Crystal; Space group; Case; Functional; Result
MoV₁₀; C2/m; -; GGA-PBEsol; bulk modulus B0 204 GPa
AlPt₆Mg₅; Immm; -; HSE; electronic DOS in a window of about ±0.4 eV centered on the Fermi energy 0.174 states/eV per atom
ZnCuPtY₃Mg₃; P3; -; AM05; electronic DOS in a window of about ±0.4 eV centered on the Fermi energy 0.783 states/eV per atom
NbRhAu; I4mm; (110) surface, 11.9 Å film; mBEEF; electronic DOS in a window of about ±0.2 eV centered on the Fermi energy 0.603 states/eV per atom